low-density a-InGaZnO4 (ρ = 5.53 g/cm³), O atom (bonded to 1 In and 2 Ga; 2.77 Å from the defect) at an O vacancy holding one H (charge -1; as H on metal; the missing O was bonded to 1 Ga and 2 Zn; nearest metals Ga at 1.8 Å, Zn at 2.1 Å, Zn at 2.6 Å, In at 2.9 Å and Ga at 3.1 Å)
functional: HSE06 on r²SCAN geometries
remark: such values missed their lab check; a learned potential made the glass; the structure isn't a minimum in HSE06; it may ionize in a larger cell; metals trap two of the electrons, and in HSE06 such forms are almost never as stable as charge +1; includes a lasting rearrangement of the glass
quadrupole coupling C_Q of ¹⁷O: 5.16 MHz